According to hybrid DFT (HSE06), the S$_{\mathrm{O}}$ defect in rhombohedral Ca$_2$LaBiO$_6$ (R-3, No. 148) (16.7% S) has a computed widest gap in the density of states around E$_F$ of 2.650 eV and a computed energy gap between occupied and unoccupied states of 2.650 eV.
According to HISS+SOC, the monoclinic ordered Cd$_{0.25}$Zn$_{0.75}$Te(010) surface (Cm, No. 8) (10.9 Å film) has an EA of 3.22 eV.
At the rVV10 level, Ge2Bi2S2Te3 (R3m) shows a stiffness matrix element C13 of 23.92 GPa, a stiffness matrix element C33 of 38.19 GPa, a stiffness matrix element C44 of 16.87 GPa and an isotropic Poisson ratio (VRH) of 0.306.
According to r2SCAN+D4, the neutral Cu$_{\mathrm{i}}$ defect in rocksalt silver monobromide (32-atom cell, Br-rich) (remark: doubtful: it includes the strain energy of another functional's geometry) has a ΔE$_f$ of 1.88 eV.
At the hybrid DFT (HSE06) level, triclinic K$_2$Al$_2$Se$_3$S (P1, No. 1) shows an E$_f$ of -1.32 eV atom⁻¹.
According to DD-r2SCANH, the neutral Ba$_{\mathrm{i}}$ defect in cubic BaCuAs (P2$_1$3, No. 198) (24-atom cell) has a computed widest gap in the density of states around E$_F$ of 0.641 eV and a computed energy gap between occupied and unoccupied states of 0.000 eV.
At the DFT (r2SCAN) level, a neutral Sn vacancy in rock-salt SnAs (Fm-3m) (32-atom cell, Sn-rich) (remark: doubtful) shows a ΔE$_f$ of 1.19 eV.
According to DFT (r2SCAN), the Hf$_{\mathrm{Zr}}$ defect in orthorhombic ZrPdSi (Pnma, No. 62) (1 in 8) has a substitutional energy of 0.20 eV.
At the MACE-MPA-0 (machine-learned potential) level, trigonal BaIrGeO$_6$ (P312, No. 149) (remark: not the ground state) shows a lowest ω$_{opt}$(Γ) (< 0 if imaginary) of 76.38 cm-1.
At the DFT (PBEsol) level, CaSc2Zn9 (C2/m) (remark: without LO-TO splitting) shows a highest Γ-point phonon frequency of 254 cm-1.
At the PET-OMat-S (machine-learned potential) level, monoclinic CdPbS$_2$ (C2/m, No. 12) shows a cell volume per atom of 24.0 Å3/atom.
According to vdW-DF2, the hexagonal ordered YTe$_{0.5}$S$_{0.5}$(11-20) surface (P6$_3$/mmc, No. 194) (6.0 Å film) (remark: doubtful: it includes the strain energy of another functional's geometry) has a γ$_{surf}$ of 0.81 J m⁻².
According to OFR2, the O$_{\mathrm{N}}$ defect (site 2 of 4) in orthorhombic InGa$_3$Al$_2$N$_6$ (Pmm2, No. 25) (1 in 12) has a substitutional energy of -1.14 eV.
According to r2SCAN+rVV10, the Co$_{\mathrm{Ni}}$ defect in cubic MgTiNi$_4$ (F-43m, No. 216) (1 in 16) has a substitutional energy of 0.50 eV.
According to r2SCAN+D3(BJ)-ATM, triclinic Sr$_6$Ga$_9$Al$_{13}$Zn$_2$ (P1, No. 1) (close pair) has a mean density of states in a window of roughly ±0.4 eV centred on E$_F$ of 0.224 states/eV per atom and an E$_{int}$ of the pair (< 0 for attraction) of -0.079 eV.
At the DFT (r2SCAN) level, tetragonal ordered Hf$_{0.5}$Zr$_{0.5}$Au (P4mm, No. 99) shows a cell volume per atom of 19.6 Å3/atom.
At the r2SCANh level, akimotoite (magnesium metasilicate) shows a computed widest gap in the density of states around E$_F$ of 8.034 eV and a computed energy gap between occupied and unoccupied states of 8.034 eV. In experiments on MgSiO3 (enstatite, Pbca), the band gap is 8.8 eV (300 K, normal-incidence specular reflectance).
According to DFT (r2SCAN), tetragonal Ba$_2$InGa$_3$Ge$_4$ (P-4m2, No. 115) has a lattice parameter a of 4.876 Å and a c-axis lattice parameter of 10.11 Å.
According to DFT (r2SCAN), the neutral Va$_{\mathrm{Ti}}$ defect (site 3 of 3) in tetragonal Ti$_3$Ta$_2$NbRu$_6$ (I4mm, No. 107) (24-atom cell) has a mean radial displacement of the defect's first coordination shell (positive outward) of -0.008 Å and a maximum displacement of a host atom from its unrelaxed position of 0.076 Å.
According to DFT (r2SCAN), the neutral Va$_{\mathrm{Zr}}$ defect (next to 3 C and 3 N) in trigonal Hf$_3$Zr$_3$C$_4$N$_2$ (P-3m1, No. 164) (36-atom cell, from the pure elements) has a ΔE$_f$ of 6.48 eV.
At the M11 level, tetragonal AgCd$_2$AlTe$_4$ (I-42m, No. 121) shows a computed E$_{gap}$ of 6.00 eV.
According to PBEsol+SOC, the Cr$_{\mathrm{Cu}}$ defect in α-copper(I) gallium oxide (14.3% Cr) has a total magnetization of the cell of 4.968 Bohr magnetons, a maximum local spin moment of 3.822 Bohr magnetons and a largest magnitude of the atomic orbital moment μ$_L$ of 0.008 Bohr magnetons.
At the WC level, the Nb$_{\mathrm{Ca}}$ defect in triclinic CaGe$_2$O$_5$ (16.7% Nb) (remark: doubtful: the moment doesn't fit the electron count, so bands are partly filled on this k-mesh) shows a total magnetization of the cell of 1.994 Bohr magnetons and a maximum local spin moment of 1.594 Bohr magnetons.
According to DFT (r2SCAN), the monoclinic Fe$_2$Pt$_2$Pd$_5$(010) surface (C2/m, No. 12) (5.7 Å film) has a γ$_{surf}$ of 1.95 J m⁻².
According to r2SCAN+SOC, the neutral N$_{\mathrm{i}}$ defect in monoclinic Hf$_8$CN$_7$ (P2/m, No. 10) (32-atom cell) has a mean density of states in a window of roughly ±0.4 eV centred on E$_F$ of 0.209 states/eV per atom.
At the DFT (PBEsol) level, Zn substituting for Li in LiSb3O8 (P21/c) (1 in 4) shows a substitutional energy of 1.41 eV.
According to MS-B86bl, orthorhombic Zr$_2$NbTi$_3$Ge$_2$Si (Amm2, No. 38) has a computed E$_{gap}$ of 0.00 eV.
At the BLYP+D3(BJ) level, the trigonal InGa$_2$AlP$_4$(11-20) surface (P3m1, No. 156) (5.9 Å film) shows an ionization potential of 5.19 eV.
According to DFT (r2SCAN), the neutral Va$_{\mathrm{Ba}}$ defect in monoclinic Li$_3$Ba$_2$NbN$_4$ (C2/c, No. 15) (60-atom cell) has a total magnetization of the cell of 2 Bohr magnetons and a maximum local spin moment of 0.364 Bohr magnetons.
According to HSE06+D3(BJ), Sb substituting for Se (site 2 of 2) in Se2S (P21) (1 in 24) has a computed widest gap in the density of states around E$_F$ of 1.182 eV, a computed energy gap between occupied and unoccupied states of 1.182 eV, a total magnetization of the cell of 1 Bohr magnetons and a maximum local spin moment of 0.308 Bohr magnetons.
At the DFT (PBEsol) level, the tetragonal MgAu$_2$Bi(110) surface (P4/mmm, No. 123) (4.8 Å film) shows a γ$_{surf}$ of 0.68 J m⁻².
According to hybrid DFT (HSE06), a (11-20) slab of Ga$_3$AlPSb$_3$ (about 8 Å thick (on the ordered crystal's own axes)) has a computed direct gap E$_g$,dir of 1.758 eV.